PBEsol gives Ba3Pd2Au3 (Cmcm) a theoretical band-gap energy of 0.00 eV. r2SCAN predicts that MnCo2Ga4 (P4/mmm) (remark: the magnetic order is undecided) has a net magnetic moment μ of 0.00 μB/atom. r2SCAN predicts that the (11-20) surface of Ba3Cr2S6 (R-3c) has a valence band maximum below the vacuum level of 3.35 eV. r2SCAN predicts that BiTeSe (C2/m) has a ΔH_f of -0.28 eV atom⁻¹. r2SCAN predicts that wurtzite zinc telluride (P6₃mc) has a κ_L along the highest-κ direction at room temperature (r2SCAN, BTE) of 16.20 W/m-K. HSE06, on the structure from r2SCAN, of the electrons alone, at long wavelengths gives CuMnO2 (C2/m) a birefringence Δn of 0.488 and a refractive index of 2.405. r2SCAN+rVV10, from the optical spectrum predicts that Sn₄Se₄I (I4/m) has a ħω_p (Drude) of 3.03 eV. HSE06 gives BaLaCuTe3 (Pnma) a theoretical E_g^dir of 1.41 eV. r2SCAN+rVV10 gives Ag2ZnGeTe4 (I-4) a κ_L along the highest-κ direction at room temperature (r2SCAN, BTE) of 1.28 W/m-K. Boltzmann equation in r2SCAN+U predicts that the magnesium nickel oxide Mg₃NiO₄ (Pm3̄m) (remark: without scattering by spins) has a lattice thermal conductivity anisotropy κ_max/κ_min at room temperature (r2SCAN+U, BTE) of 1.00 and a directionally averaged κ_L at room temperature (BTE, r2SCAN+U) of 38.13 W/m-K. revTPSS predicts that intermetallic Ta₅W (C2/m) has a V/N of 17.3 Å^3/atom. r2SCAN predicts that ZnCN₂ (zinc cyanamide) (I4̄2d) has a κ_L along the highest-κ direction at room temperature (r2SCAN, BTE) of 7.11 W/m-K and a lattice thermal conductivity enhancement on isotopic purification at room temperature (r2SCAN) of 1.3 %. r2SCAN gives La2Sc2O (P-3m1) a net magnetic moment μ of 0.00 μB/atom. r2SCAN predicts that the barium copper sulfide BaCu₂S₂ (I4/mmm) has a ΔH_f of -1.11 eV atom⁻¹. r2SCAN+rVV10 gives a (001) slab of strontium calcium silicide SrCaSi (Pnma) a specific surface energy of 0.80 J/m². r2SCAN predicts that a (113̄) slab of Na₃GaF₆ (sodium hexafluorogallate) (P2₁/c) has a specific surface energy of 0.57 J/m².